formula, space group, method, remark, SnGeO4–SnSiO4 mixing energy (Cmmm endmembers as reference) [meV/atom]
ordered Sn0.5Si0.25Ge0.25O2, #65, PBEsol+D3(BJ), doubtful: it includes the strain energy of another functional's geometry, -0.327